{"compound": "low-density non-crystalline InGaZnO4 (mass density 4.75 g/cm³)", "system": "O atom (bonded to 2 In and 1 Ga; 2.55 Å from the defect) at an O vacancy holding one H (charge +1; as H on metal; the missing O was bonded to 2 In and 1 Ga; nearest metals Ga at 1.7 Å, In at 2.1 Å, Zn at 3.3 Å, In at 3.4 Å and In at 3.6 Å)", "method": "LAK on r²SCAN geometries", "remark": "such values missed their lab check; a learned potential made the glass; includes a lasting rearrangement of the glass", "¹⁷O quadrupole coupling C_Q (eQV_zz/h) [MHz]": 5.72}